According to r2SCAN+DMFT at 600 K, triclinic CuV2O6 (double counting: following, kelvin: 600) has a relative DMFT spectral weight of the magnetic ions at the poorer gap edge (taken as 0 for no gap or a gap set by a wide band) of 47 %.
At the r2SCAN+DMFT at 600 K with a fixed double counting level, MnFeSi2 in P21 (double counting: fixed, kelvin: 600) shows a relative DMFT spectral weight of the magnetic ions at the poorer gap edge (taken as 0 for no gap or a gap set by a wide band) of 0.00 %.
At the r2SCAN+DMFT at 600 K with a fixed double counting level, MnAl3 in #139 (double counting: fixed, kelvin: 600) shows a relative DMFT spectral weight of the magnetic ions at the poorer gap edge (taken as 0 for no gap or a gap set by a wide band) of 0.00 %.
At the r2SCAN+DMFT at 600 K level, CuNi3O6 in Cmmm (double counting: following, kelvin: 600) shows a relative DMFT spectral weight of the magnetic ions at the poorer gap edge (taken as 0 for no gap or a gap set by a wide band) of 0.00 %.